N-type carriers in KZnCO3F in P-6c2, No. 188 was studied in r2SCAN with spin–orbit coupling, where its Seebeck coefficient at 900 K and a carrier concentration of 1e+18 cm⁻³ equals -568 μV/K, its Seebeck coefficient at 900 K and a carrier concentration of 1e+19 cm⁻³ equals -371 μV/K and its Seebeck coefficient at 900 K and a carrier concentration of 1e+20 cm⁻³ equals -184 μV/K.

Electrons in YAB (YAl3(BO3)4) in R32 was studied in HSE06 with spin–orbit coupling, where its Seebeck coefficient at 900 K and a carrier concentration of 1e+18 cm⁻³ equals -782 μV/K, its Seebeck coefficient at 900 K and a carrier concentration of 1e+19 cm⁻³ equals -583 μV/K, its Seebeck coefficient at 900 K and a carrier concentration of 1e+20 cm⁻³ equals -385 μV/K and its Seebeck coefficient at 900 K and a carrier concentration of 1e+21 cm⁻³ equals -183 μV/K.